Sn3SbTe2 (Pnma) by r2SCAN+rVV10 → bulk modulus 49 GPa
Cu2ZnSiSe4 (I-4) by r2SCAN+rVV10 → density 5.34 g/cm³, cohesive energy 3.68 eV/atom [expt.: Cu2ZnSiSe4 (orthorhombic wurtz-stannite, Pmn21): density 5.22 g/cm³ (observed)]